Calculated properties

We ran rev-vdW-DF2 on the reaction Hf(N(CH3)2)3Cp(g) + 1/2 Si2H6(g) → HfSi(s) + 4 C2H4(g) + 3 HCN(g) + 7/2 H2(g) (remark: this method missed its lab check, putting depositions too far uphill) and found that its electronic contribution to the reaction energy is 8.07 eV, its Gibbs free energy of reaction at 200 °C and 1 bar partial pressure of each gas is 0.93 eV, its Gibbs free energy of reaction at 300 °C and 1 bar partial pressure of each gas is -0.36 eV and its Gibbs free energy of reaction at 400 °C and 1 bar partial pressure of each gas is -1.65 eV.
We ran DFT-HSE06 on a Si dangling bond (backed by three O) with added SH near the interface of SiO2 on Si0.75Ge0.25(001) strained to Si (3.6 Å into the amorphous SiO2 from interface 2) (remark: one site in one model; shallow levels aren't counted; a lower structure may be missing; its depth differs with its charge) and found that its stable charge state for E$_{F}$ from E$_{V}$ to E$_{C}$ in Si$_{0.75}$Ge$_{0.25}$ is 0.00 e.
When a single Rh interstitial in borosilicate glass containing four B per 15 Si atoms (averaged over cells with only the lowest-energy site of each counted) is calculated with HSE06 on r2SCAN geometries (remark: not checked against measurements; the glass is a bond-switching model; inside a band), the (2+/3+) thermodynamic transition level above the valence band edge is -0.79 eV.
When an ordered monolayer of the thiol C11H24S (R-SH → RS* + ½ H2, R = undecyl) on bare Ni(111) substrate is calculated with rev-vdW-DF2 (remark: this kind of calculation missed its lab check), the surface density that minimises the energy per adsorbed molecule (3.85, 4.81 and 5.5 compared) is 4.81 molecules/nm².
We ran rev-vdW-DF2 on an ordered monolayer of the amine C18H39N (R-NH2 → RNH2*, R = octadecyl) on unmodified RuAl (110) surface (3.19 molecules per square nanometre, with 2 in the computational cell) (remark: this kind of calculation missed its lab check; r2SCAN+rVV10's magnetism here may be an artefact; such tilts were far too large) and found that its mean θ$_{tilt}$ (tail axis to surface normal) is 57 degrees.
We ran DD-PBE0 on HSE06 geometries on a K dopant on a Zn site in ZnO (charge 0, spin 1/2, about Cs symmetry, nucleus: Zn with 4 O at 1.95 to 1.98 Å, 3.32 Å from the atom with the most spin) and found that its ⁶⁷Zn electric quadrupole coupling e²qQ/h is -3.60 MHz and its net unpaired spin inside the atomic Voronoi polyhedron is -0.002 electrons.
When the gas-phase conversion of TiH$_{2}$I$_{2}$ to TiH$_{3}$I via protonolysis by H$_{2}$ with release of HI is calculated with collision-limit rate theory on PW6B95-D3(BJ)//ωB97X-D3(BJ) (remark: the same calculation in ωB97M-V missed its lab check on rates; no saddle was found, and the real rate may be far lower), the upper limit to log₁₀ k at 100 °C (high-pressure limit, k in cm³ molecule⁻¹ s⁻¹) is -34.8, the upper limit to log₁₀ k at 200 °C (high-pressure limit, k in cm³ molecule⁻¹ s⁻¹) is -29.2, the upper limit to log₁₀ k at 300 °C (high-pressure limit, k in cm³ molecule⁻¹ s⁻¹) is -25.5 and the upper limit to log₁₀ k at 400 °C (high-pressure limit, k in cm³ molecule⁻¹ s⁻¹) is -22.9.
When zinc-blende-type ZnS alloyed with Cd at a cation fraction of 25% (fully relaxed, single Zn$_{36}$Cd$_{12}$S$_{48}$ SQS) is calculated with HSE06 on r2SCAN+rVV10 geometries (remark: not checked against measurements), the VBM relative to wurtzite, aligned at the anions is -0.01 eV and the lowest unoccupied level relative to that of the wurtzite phase, aligned at the anions is -0.08 eV.